Simulation summary

ZrCl4 on GaN(10-10) with every surface Ga bonded to one F and every surface N bonded to one H, coverage 1.01 per nm², reacted: ZrFCl4 (with F from the surface, on F and Ga)
functional: rev-vdW-DF2//r²SCAN+rVV10
remark: not checked against measurements; other products may be lower
energy change on reactive adsorption of the gas-phase molecule (negative if exothermic): -1.42 eV

CO adsorbed on α-cristobalite SiO2(101) with 4.9 OCH3 per nm², coverage 0.61 per nm², reacted: C2H3O (with CH3 from the surface, on O)
functional: RPBE-D3//r²SCAN+rVV10
remark: not checked against measurements; other products may be lower
energy change on reactive adsorption of the gas-phase molecule (negative if exothermic): -1.31 eV

ClF3 adsorbed on amine-functionalized monoclinic HfO2(001) with bridging NH2 and bridging OH at 3.8 and 3.8 per nm², respectively, coverage 0.95 per nm², reacted: split into FCl (unbound) and 2 × F (on Hf), 2 Cl-F bonds opened
functional: ωB97M-V//r²SCAN+rVV10
remark: not checked against measurements; the surface is metastable, as it has a lower form; other products may be lower
energy change on reactive adsorption of the gas-phase molecule (negative if exothermic): -4.22 eV

N2H4 adsorbed on bare bixbyite In2O3(111), coverage 0.56 per nm², reacted: split into N2H2 (unbound) and 2 × H (on O), 2 N-H bonds opened
functional: r²SCAN+rVV10
remark: electrons probably enter the slab's conduction band, so it's sensitive to the cell and method; other products may be lower
energy change on reactive adsorption of the gas-phase molecule (negative if exothermic): -0.86 eV

HBr adsorbed on fluorinated bixbyite Y2O3(111), with 9.3 F per nm², coverage 0.52 per nm², reacted: split into Br (on Y) and H (on O), 1 Br-H bond opened
functional: ωB97M-V//r²SCAN+rVV10
remark: not checked against measurements; one of several forms of this termination; other products may be lower
energy change on reactive adsorption of the gas-phase molecule (negative if exothermic): -1.81 eV